DFT results

ZrCoGe (P4/nmm), (001) surface, 12.8 Å film
functional: LDA
remark: doubtful: it includes the strain energy of another functional's geometry
surface energy: 1.5 J/m²

CoPt3 (R-3m), (11-20) surface, 6.8 Å film
functional: PBEsol
surface energy: 2.4 J/m²

rhombohedral Ta2RuCoSi2 (11-20) surface (#166), thickness t = 7.8 Å
functional: r²SCAN+rVV10
surface energy: 2.3 J/m²

Cs2MnCl6 (Fm-3m), (110) surface, 14.3 Å film
functional: r2SCAN
surface energy: 0.1 J/m²

WC-type HfS (P-6m2), (11-20) surface, 6.7 Å film
functional: WC
remark: doubtful: it includes the strain energy of another functional's geometry
surface energy: 2.1 J/m²

orthorhombic MnCoGe (001) surface, thickness t = 14.0 Å
functional: PBEsol
surface energy: 2.4 J/m²

orthorhombic BaIrIn2 (001) surface (#63), thickness t = 12.1 Å
functional: PBEsol
surface energy: 0.9 J/m²

Ru6Pt (R-3m), (11-20) surface, 5.4 Å film
functional: optB88-vdW
remark: doubtful: it includes the strain energy of another functional's geometry
surface energy: 2.9 J/m²

tetragonal Y2InSn2 (100) surface (#127), thickness t = 15.4 Å
functional: PET-OMat-S (machine-learned potential)
surface energy: 0.7 J/m²

AgInSn2 (P4/mmm), (110) surface, 4.7 Å film
functional: MACE-MPA-0 (machine-learned potential)
surface energy: 0.4 J/m²

orthorhombic YNiGe2 (001) surface (#63), thickness t = 6.2 Å
functional: MACE-MPA-0 (machine-learned potential)
surface energy: 1.0 J/m²

tetragonal U2Ir2Sn (100) surface (#127), thickness t = 11.4 Å
functional: r2SCAN
remark: doubtful
surface energy: 1.6 J/m²